DFT results

Q: What does MACE-MPA-0 (machine-learned potential) give for Pt4Ni2Pd3 (Immm, #71) (remark: without LO-TO splitting)?
A: The top zone-centre optical mode is 198 cm^-1.